Calculated properties

When MnGa (space group P213) (using the MnSi cell parameters) is calculated with HISS, the magnetic moment is 1.74 μB/atom.